DFT results

| crystal | space group | functional | formation energy [eV/atom] |
|---|---|---|---|
| LiNbN2 | R-3m | RPA@r2SCAN | -0.74 |
| V4AuAlC2 | P-6m2 | r2SCAN | -0.55 |